Calculated properties

When CN4Sn2 (Aea2) is calculated with AM05 (remark: doubtful), the hole conductivity effective mass (directional harmonic mean) is 2.660 m_e.
We ran PBEsol on CuIn3Pd2 (P4/mmm) and found that its bulk resistivity × MFP, c direction is 14.90 10⁻¹⁶ Ω m².
When RuV4W (Cmmm) (under biaxial strain of -3% in the (001) plane) is calculated with r2SCAN (remark: without LO-TO splitting), the top zone-centre optical mode is 364 cm^-1.
We ran PBEsol on Rb2Li4PSb (Pmm2) (remark: without LO-TO splitting) and found that its top zone-centre optical mode is 451 cm^-1.